First-principles data

AFQMC run on RbK2P (Fm-3m) finished: bulk modulus = 23 GPa